Within r2SCAN, BaCaTi2O6 [Amm2] (absolute temperature 300 K) is found to have a lattice thermal conductivity along the a axis within a single 100 nm grain of 5.2 W m-1 K-1, a single-grain lattice thermal conductivity κ_l (b axis, 100 nm grain) of 4.0 W m-1 K-1 and a c-axis lattice thermal conductivity of a single 100 nm grain of 3.2 W m-1 K-1.
Within r2SCAN, Zr2RuPdSb2 [I-42d] (at 600 K) is found to have a lattice thermal conductivity along the a axis within a single 100 nm grain of 4.7 W m-1 K-1, a single-grain lattice thermal conductivity κ_l (b axis, 100 nm grain) of 4.7 W m-1 K-1 and a c-axis lattice thermal conductivity of a single 100 nm grain of 4.6 W m-1 K-1.